Ge3SiY4 in Cm, #8 by WC (remark: doubtful: it includes the strain energy of another functional's geometry) => energy of mixing from YSi and YGe in the Cmcm structure 4.437 meV/atom